Calculated properties

Q: What does rev-vdW-DF2 give for the band of the bend of OH bonded to two Al (the highest in wavenumber of 3 such; 8 modes per cell) at the reacting site before the step O-H* + HfI4 → O-HfI3* + HI on hydroxylated α-Al2O3(0001) surface with 15.3 bridging OH groups per nm² (1.4 nm² cell) (remark: not checked against measurements)?
A: The IR band intensity per simulation cell (electric field along the surface normal) is 56 km/mol.

Q: What does rev-vdW-DF2 give for the band of the antisymmetric Hf-O stretch of O bonded to C and Hf (one mode per cell) at the reacting site after the step O-H* + Hf(OMe)4 → O-Hf(OMe)3* + MeOH on α-cristobalite SiO2(101) with 4.9 single silanols per nm² (1.6 nm² cell) (remark: not checked against measurements; the product may have lower forms; less sure, as it couples to atoms that were held)?
A: The IR band intensity per simulation cell (electric field along the surface normal) is 3.4 km/mol.

Task: estimate the PBEsol result for the band of the rock of NH2 bonded to Si (the lower in wavenumber of 2 such; 2 modes per cell) at the reacting site after the step N-H* + SiMe3(NMe2) → N-SiMe2(NMe2)* + CH4 on β-Si3N4(0001) with 6.0 NH2 and 6.0 NH per nm² (1.5 nm² cell) (remark: not checked against measurements; the product may have lower forms; less sure, as it couples to atoms that were held; rough, from few k-points).
Answer: IR intensity per cell summed over both in-plane directions 64 km/mol

Q: What does PBEsol give for the band of the rock of SiH3 bonded to Si (2 modes per cell) at the reacting site after the step Si2H6(g) → Si2H5* + H* (at the two atoms of one dimer (bare Si and bare Si)) on otherwise H-covered Si(001)-2×1 (2.4 nm² cell) (remark: not checked against measurements; the product may have lower forms)?
A: The IR band intensity per simulation cell (electric field along the surface normal) is 9.4 km/mol.

Q: What does rev-vdW-DF2 give for the band of the antisymmetric C-H stretch of CH3 bonded to Si (6 modes per cell) at the reacting site after the step O-H* + SiMe3(NMe2) → O-SiMe3* + HNMe2 on Ge(100)-(2×1) with 0.5 ML OH and 0.5 ML H (one of each on every dimer, OH all on one side of the row) (1.3 nm² cell) (remark: not checked against measurements; the product may have lower forms)?
A: The IR band intensity per simulation cell (electric field along the surface normal) is 15 km/mol.

Task: estimate the r2SCAN+rVV10 result for the band of the in-plane vibration of H bonded to three Ru (2 modes per cell) at the reacting site before the step Br* + H* → HBr (earlier: HBr dissociates at a bond to H) on bare Ru(0001) surface (1.0 nm² cell) (remark: not checked against measurements).
Answer: IR band intensity per simulation cell (electric field along the surface normal) 0.0 km/mol

Q: What does rev-vdW-DF2 give for the band of the Si-O stretch of OH bonded to Si (mixed with the motion of the slab's own bonds; bend of OH bonded to Si; the higher in wavenumber of 2 such; one mode per cell) on Si0.5Ge0.5(100), with OH on each dimer's Si and H on its Ge, on alternate sides of the row (1.2 nm² cell) (remark: not checked against measurements; one random arrangement of the alloy)?
A: The IR band intensity per simulation cell (electric field along the surface normal) is 0.1 km/mol.